First-principles data

We ran HSE06 on magnesium gallate (MgGa2O4) (space group R-3, No. 148) and found that its calculated bandgap is 4.63 eV.